Crystal, Symmetry, Case, Method, Remark, Work function φ [eV]
BaCa6, R-3, "(11-20) surface, 8.2 Å film", GGA-PBEsol, -, 2.72
Ga1 Pd1 Y2, Fm-3m, "(110) surface plane, t_film = 7.4 Å", GGA-PBEsol, -, 3.60
Hf1 In1 N1 Ti1, P-3m1, "(10-10) surface plane, t_film = 8.2 Å", optB88-vdW, -, 3.89
La5 Mg6 Sr1, Immm, "(100) surface plane, t_film = 8.3 Å", r²SCAN, -, 3.13
SrCu3Si2, P63/mmc, "(10-10) surface, 7.0 Å film", vdW-DF-cx, -, 3.80
Ca1 Pt2 Sc1 Ti1, I-4m2, "(100) surface plane, t_film = 6.6 Å", rev-vdW-DF2, -, 3.61
ScHfIr2, I4/mmm, "(100) surface, 4.4 Å film", r2SCAN+D3(BJ), -, 3.97
Pd1 Ti1, -, "(010) film, roughly 11 angstroms thick, using the ordered phase's crystallographic axes, outermost palladium atoms replaced by gold", GGA-PBEsol, -, 4.66
Au1 Nb1 Zr2, P4/mmm, "(110) surface plane, t_film = 9.7 Å", rev-vdW-DF2, -, 4.29
Zr2FeSi2, P4/mbm, "(100) surface, 6.1 Å film", optB88-vdW, -, 3.48
Br6 K2 V1, Fm-3m, "(111) surface plane, t_film = 17.6 Å", r²SCAN, "doubtful: the run may have ended in a false, metastable or unconverged electronic or spin state", 6.00
Ti4CuSi4, C2/m, "(010) surface, 7.2 Å film", HSE, -, 4.15
Pd5NiGeSi2, Amm2, "(010) surface, 11.3 Å film", HSE03, -, 4.64
MnB, Cmcm, "(100) surface, 4.4 Å film", SOGGA, -, 4.35
Hf1 Se4 Te1, -, "yttrium at the hafnium position (Y_Hf) in a sheet, x_Y = 25%", TASK, -, 6.03
Ge2 Mn1 Rh1 Sr1, -, "(100) film, thickness ≈ 8 Å, Cu substituted for the outermost Mn", HSE, doubtful, 3.49
Zr3Cu4Al2, C2/m, "(110) surface, 7.6 Å film", r²SCAN, -, 4.28
Ag1 Au1 Ge2 La1, I-4m2, "(100) surface plane, t_film = 6.5 Å", r2SCAN+SOC, -, 3.95
Sb2 Zn1 Zr6, P-62m, "(10-10) surface plane, t_film = 6.6 Å", BEEF-vdW, -, 3.86
Ir1 Ru3, Pmmn, "(100) surface plane, t_film = 6.4 Å", GGA-PBEsol, -, 5.32
S4 Sc5 Si1, I4/m, "(110) surface plane, t_film = 5.8 Å", HSE, -, 2.70
SrN, C2/m, "(110) surface, 9.0 Å film", r²SCAN, -, 2.21
Co1 Pt3, R-3m, "(11-20) surface plane, t_film = 6.8 Å", r²SCAN, -, 4.91
Al2 Co2 Cu3, R3m, "(11-20) surface plane, t_film = 3.9 Å", r²SCAN, -, 4.50
Bi1 Hf1 O6 Sr2, P21/c, "(010) surface plane, t_film = 6.0 Å", r2SCAN+rVV10, "doubtful: a missing or small moment may come from starting with too little spin, or none", 5.14
Ag2 Ti1, P6/mmm, "(10-11) surface plane, t_film = 6.7 Å", r²SCAN, -, 4.40
Ag2 Sc1 Y3, P4/mmm, "(101) surface plane, t_film = 10.2 Å", GGA-PBEsol, -, 3.47
ruthenium monohydride (RuH), Fm-3m, "(110) surface plane, t_film = 8.4 Å", r2SCAN+SOC, -, 4.27
In1 La1 Ni2, P63/mmc, "(11-20) surface plane, t_film = 11.0 Å", r²SCAN, -, 3.46
SrRh2Bi2, P21/m, "(100) surface, 9.6 Å film", WC, -, 3.83
Ca2 Sr2 Zn3, R-3m, "(0001) surface plane, t_film = 8.8 Å", r²SCAN, -, 2.34
As2 Ga1 Y6, P-62m, "(10-10) surface plane, t_film = 13.6 Å", r2SCAN+SOC, -, 2.95